Computed values

compound	symmetry	case	method	remark	result
Ni	-	(10-10) film, about 9 Å thick, with Cu for the outermost Ni	PBE	-	density of states within about 0.2 eV of the Fermi level 1.620 states/eV per atom; spin polarisation near the Fermi level -75.86 %; largest spin moment on one atom 0.646 μB
D03 TaW₃	-	(110) facet, 4.5 Å thick film	PBE	-	density of states within about 0.2 eV of the Fermi level 0.896 states/eV per atom
Ge₃C	P3m1	(112̄0) facet, 3.6 Å thick film	PBEsol	-	density of states within about 0.2 eV of the Fermi level 0.428 states/eV per atom
L10 NiPt	P4/mmm	(110) surface, 3.8 Å film	PBE	-	density of states within about 0.2 eV of the Fermi level 1.548 states/eV per atom; spin polarisation near the Fermi level -61.12 %; largest spin moment on one atom 0.863 μB
D019 Mg₃Sn	-	(0001) facet, 15.6 Å thick film	PBE	doubtful	density of states within about 0.2 eV of the Fermi level 0.387 states/eV per atom
TaVN2	Imm2	(100) surface, 8.5 Å film	r2SCAN	-	density of states within about 0.2 eV of the Fermi level 0.617 states/eV per atom
NbSTe	R3m	2D form, 2-layer slab	LDA (VWN)	doubtful: the k-mesh, or the interpolation on it, may be too coarse	density of states within about 0.2 eV of the Fermi level 1.089 states/eV per atom
PdTe2	P-3m1	(10-10) surface, 7.1 Å film	PBEsol	-	density of states within about 0.2 eV of the Fermi level 0.266 states/eV per atom
CdSe	Fm-3m	(001) surface, 17.2 Å film	LDA	doubtful	density of states within about 0.2 eV of the Fermi level 0.242 states/eV per atom
IrSi₂	Fm3̄m	(111) facet, 13.1 Å thick film	LDA	-	density of states within about 0.2 eV of the Fermi level 0.469 states/eV per atom
WMo₂	P3̄m1	(101̄0) facet, 7.7 Å thick film	r2SCAN	-	density of states within about 0.2 eV of the Fermi level 0.779 states/eV per atom
rutile VO₂	-	-	PBE	-	density of states within about 0.2 eV of the Fermi level 0.489 states/eV per atom; spin polarisation near the Fermi level 91.61 %; largest spin moment on one atom 0.818 μB
Cu2Sb-type MnAlGe	-	(100) facet, 9.6 Å thick film	optB86b-vdW	-	density of states within about 0.2 eV of the Fermi level 0.571 states/eV per atom; spin polarisation near the Fermi level -15.95 %; largest spin moment on one atom 2.490 μB
Hf3ZrN4	Imm2	(100) surface, 7.9 Å film	r2SCAN+rVV10	-	density of states within about 0.2 eV of the Fermi level 0.535 states/eV per atom
SrFe₂As₂	I4/mmm	-	r2SCAN	doubtful	density of states within about 0.2 eV of the Fermi level 0.587 states/eV per atom
ScTaC₂	R3̄m	-	RPBE	-	density of states within about 0.2 eV of the Fermi level 0.142 states/eV per atom
ScMn₂ Laves phase	-	(101̄0) facet, 8.4 Å thick film	r2SCAN	doubtful	density of states within about 0.2 eV of the Fermi level 0.795 states/eV per atom
MoNi	-	(101)-cut slab, t_film ≈ 11 Å, surface ∥ parent {111}_cubic, outermost Ni → Pt	LDA	-	density of states within about 0.2 eV of the Fermi level 1.047 states/eV per atom
Ag	R3̄m	(0001) facet, 21.8 Å thick film	r2SCAN	-	density of states within about 0.2 eV of the Fermi level 0.288 states/eV per atom
ordered W₀.₅Mo₀.₅	Cmmm	(010) facet, 9.0 Å thick film	PW91	doubtful	density of states within about 0.2 eV of the Fermi level 0.894 states/eV per atom
Al2CS	R3m	(11-20) surface, 8.5 Å film	PBEsol	-	density of states within about 0.2 eV of the Fermi level 0.257 states/eV per atom
InBP2	R3m	-	WC	doubtful	density of states within about 0.2 eV of the Fermi level 0.081 states/eV per atom
TiVO₄	Cmmm	-	r2SCAN	-	density of states within about 0.2 eV of the Fermi level 0.440 states/eV per atom; spin polarisation near the Fermi level 100 %; largest spin moment on one atom 0.845 μB
Ge₂SiC	P3m1	-	LDA	-	density of states within about 0.2 eV of the Fermi level 0.173 states/eV per atom; mean Fermi velocity 4.582 10⁵ m/s
CsCl-type CoFe	-	(110) facet, 10.0 Å thick film	revPBE	-	density of states within about 0.2 eV of the Fermi level 0.615 states/eV per atom; spin polarisation near the Fermi level -45.20 %; largest spin moment on one atom 2.911 μB
Hf₂V₂CN₃	C2/m	-	r2SCAN	-	density of states within about 0.2 eV of the Fermi level 0.478 states/eV per atom
Cu₂Al₃	R3̄m	(101̄1) facet, 9.8 Å thick film	r2SCAN+D3(BJ)	doubtful	density of states within about 0.2 eV of the Fermi level 0.288 states/eV per atom
WMoN2	Imm2	(100) surface, 5.7 Å film	r2SCAN	doubtful	density of states within about 0.2 eV of the Fermi level 0.274 states/eV per atom
NiAuSn₈	C222	-	PBEsol	-	density of states within about 0.2 eV of the Fermi level 0.363 states/eV per atom
LiPt	P-6m2	-	PBEsol	-	density of states within about 0.2 eV of the Fermi level 0.312 states/eV per atom; mean Fermi velocity 8.530 10⁵ m/s
LiAlSi	P4/nmm	-	PBEsol	-	density of states within about 0.2 eV of the Fermi level 0.173 states/eV per atom
NiAl	P2₁3	(001) facet, 11.6 Å thick film	r2SCAN	-	density of states within about 0.2 eV of the Fermi level 0.313 states/eV per atom